Ru [P6₃/mmc], migration of a substitutional Sb impurity atom into a neighboring V_Ru, 2.7 Å jump with fractional vector 1, 1, 0 / r²SCAN + a wind-force scattering model (remark: this method missed its lab check; its sign is often wrong in transition metals) / electromigration wind-force coefficient K, Z*_wind × ρ, with j parallel to the jump vector (negative = force in the direction of electron flow): 107 uOhm cm
Al [Fm-3m], migration of a substitutional Mo impurity atom into a neighboring V_Al, 2.83 Å jump with fractional vector 0, 0.5, 0.5 / r²SCAN + a wind-force scattering model (remark: this method missed its lab check) / electromigration wind-force coefficient K, Z*_wind × ρ, with j parallel to the jump vector (negative = force in the direction of electron flow): -1536 uOhm cm
Al₆Re [Cmcm], migration of a lattice Al atom into a neighboring V_Al site, 2.51 Å jump with fractional vector 0, -0.26, -0.2, from the 8f Al site to an equivalent one / LAK + a wind-force scattering model (remark: the same calculation in r2SCAN missed its lab check; the calculated sign isn't robust; its sign is often wrong in transition metals) / electromigration wind-force coefficient K, Z*_wind × ρ, with j parallel to the jump vector (negative = force in the direction of electron flow): -8 uOhm cm
LiAl [Fd-3m], jump of one host Li atom into a neighboring Li vacancy, 2.75 Å jump with fractional vector -0.25, 0.25, 0.25 / r²SCAN + a wind-force scattering model (remark: this method missed its lab check; may be far off, as the crystal has few carriers; the calculated sign isn't robust) / electromigration wind-force coefficient K, Z*_wind × ρ, with j parallel to the jump vector (negative = force in the direction of electron flow): -28 uOhm cm
IrSi [Pnma], jump of one host Ir atom into a neighboring Ir vacancy, 2.83 Å jump with fractional vector -0.5, 0, 0.09 / r²SCAN + a wind-force scattering model (remark: this method missed its lab check; the crystal distorts easily, so it may depend on the cell; may depend on the cell's size; another atom leaves its site on the way; its sign is often wrong in transition metals) / electromigration wind-force coefficient K, Z*_wind × ρ, with j parallel to the jump vector (negative = force in the direction of electron flow): -316 uOhm cm
W [Im-3m], jump of one solute Cu atom into a neighboring W vacancy, 2.74 Å jump with fractional vector 0.5, 0.5, 0.5 / RPBE + a wind-force scattering model (remark: the same calculation in r2SCAN missed its lab check; its sign is often wrong in transition metals) / electromigration wind-force coefficient K, Z*_wind × ρ, with j parallel to the jump vector (negative = force in the direction of electron flow): -78 uOhm cm
Ta [Im-3m], migration of a substitutional Co impurity atom into a neighboring V_Ta, 2.86 Å jump with fractional vector 0.5, 0.5, 0.5 / RPBE + a wind-force scattering model (remark: the same calculation in r2SCAN missed its lab check; its sign is often wrong in transition metals) / electromigration wind-force coefficient K, Z*_wind × ρ, with j parallel to the jump vector (negative = force in the direction of electron flow): 80 uOhm cm
Ag [Fm-3m], migration of a substitutional Fe impurity atom into a neighboring V_Ag, 2.9 Å jump with fractional vector 0, 0.5, 0.5 / RPBE + a wind-force scattering model (remark: the same calculation in r2SCAN missed its lab check; rough, as its electronic state may switch along the path; the functionals differ widely) / electromigration wind-force coefficient K, Z*_wind × ρ, with j parallel to the jump vector (negative = force in the direction of electron flow): -233 uOhm cm
NbSi₂ [P6₂22], migration of a lattice Si atom into a neighboring V_Si site, 2.64 Å jump with fractional vector 0.32, 0.63, 0 / PBEsol + a wind-force scattering model (remark: the same calculation in r2SCAN missed its lab check; the calculated sign isn't robust; its sign is often wrong in transition metals) / electromigration wind-force coefficient K, Z*_wind × ρ, with j parallel to the jump vector (negative = force in the direction of electron flow): 6 uOhm cm
ZrAl [Cmcm], migration of a lattice Al atom into a neighboring V_Al site, 4.28 Å jump with fractional vector 1, -0.14, 0.5 / RPBE + a wind-force scattering model (remark: the same calculation in r2SCAN missed its lab check; not relaxed in its magnetic state; may depend on the cell's size; another atom leaves its site on the way; its sign is often wrong in transition metals) / electromigration wind-force coefficient K, Z*_wind × ρ, with j parallel to the jump vector (negative = force in the direction of electron flow): -113 uOhm cm
YSi [Cmcm], jump of one host Y atom into a neighboring Y vacancy, 3.84 Å jump with fractional vector 0, 0, -1 / PBEsol + a wind-force scattering model (remark: the same calculation in r2SCAN missed its lab check; its sign is often wrong in transition metals) / electromigration wind-force coefficient K, Z*_wind × ρ, with j parallel to the jump vector (negative = force in the direction of electron flow): -247 uOhm cm
NiSi [Pnma], jump of one host Ni atom into a neighboring Ni vacancy, 2.64 Å jump with fractional vector -0.5, 0, 0.12 / RPBE + a wind-force scattering model (remark: the same calculation in r2SCAN missed its lab check; its sign is often wrong in transition metals) / electromigration wind-force coefficient K, Z*_wind × ρ, with j parallel to the jump vector (negative = force in the direction of electron flow): -214 uOhm cm